Simulation summary

[DFT-r2SCAN] Hf3VMn8 (space group #8): shortest Mn–Mn distance = 2.46 angstrom, nearest-neighbour V–Mn distance = 2.85 angstrom, nearest-neighbour Hf–Mn distance = 2.86 angstrom
[r²SCAN+rVV10] (NH4)2TiP4O13 (space group #2): nearest-neighbour N–H distance = 1.02 angstrom, nearest-neighbour P–O distance = 1.46 angstrom, nearest-neighbour Ti–O distance = 1.91 angstrom
[DFT-r2SCAN] CaMg3Al8 (space group #156): shortest Al–Al distance = 2.67 angstrom, nearest-neighbour Mg–Al distance = 3.11 angstrom, nearest-neighbour Ca–Al distance = 3.20 angstrom
[r²SCAN+rVV10] Fr2NaAsBr6 (space group #225): nearest-neighbour As–Br distance = 2.65 angstrom, nearest-neighbour Na–Br distance = 2.88 angstrom, nearest-neighbour Fr–Br distance = 3.91 angstrom
[DFT-r2SCAN] Zr2MoB2 (space group #127): shortest B–B distance = 1.81 angstrom, nearest-neighbour Zr–B distance = 2.55 angstrom, nearest-neighbour Mo–B distance = 2.61 angstrom
[DFT-r2SCAN] Mg2Co3Ni (space group #166): shortest Co–Co distance = 2.37 angstrom, nearest-neighbour Co–Ni distance = 2.45 angstrom, nearest-neighbour Mg–Ni distance = 2.79 angstrom
[r²SCAN+rVV10] Cs3PrHo2S6 (space group #12): nearest-neighbour Ho–S distance = 2.76 angstrom, nearest-neighbour Pr–S distance = 2.87 angstrom, nearest-neighbour Cs–S distance = 3.41 angstrom
[DFT-r2SCAN] PdCu4Ga (space group P-3m1): shortest Cu–Cu distance = 2.47 angstrom, nearest-neighbour Pd–Ga distance = 2.53 angstrom
[r²SCAN+rVV10] HgGeSe (space group #31): nearest-neighbour Ge–Se distance = 2.55 angstrom, nearest-neighbour Hg–Ge distance = 3.24 angstrom
[DFT-r2SCAN] PtTi4S8 (space group #12): nearest-neighbour Ti–S distance = 2.39 angstrom, nearest-neighbour Pt–S distance = 2.46 angstrom
[r²SCAN+U] Sr3LaMn2W2O12 (space group P21): nearest-neighbour W–O distance = 1.88 angstrom, nearest-neighbour Mn–O distance = 2.10 angstrom, nearest-neighbour La–O distance = 2.35 angstrom, nearest-neighbour Sr–O distance = 2.47 angstrom
[DFT-r2SCAN] PdZr3S6 (space group #148): nearest-neighbour Zr–S distance = 2.54 angstrom, nearest-neighbour Pd–S distance = 2.59 angstrom